{"compound": "methylated amorphous SiO2 as a model for SiOCH, with 2.8 Si–CH3 nm⁻² and 1.4 OH nm⁻²", "system": "reaction O-H* + SiMe2(nBu)(NMe2) → O-SiMe2(nBu)* + HNMe2 (SiMe2(nBu)(NMe2) = butyl(dimethylamino)dimethylsilane), slab cell with a surface area of 1.45 nm²", "method": "r²SCAN+rVV10", "remark": "one patch of a glass that a learned potential made; the slab may have a lower form", "atoms-in-molecules (AIM) charge of the reacting O atom at the transition state [e]": -1.60, "atoms-in-molecules (AIM) charge of the reacting H atom at the transition state [e]": 0.48, "atoms-in-molecules (AIM) charge of the reacting Si atom at the transition state [e]": 2.96, "atoms-in-molecules (AIM) charge of the reacting N atom at the transition state [e]": -1.33}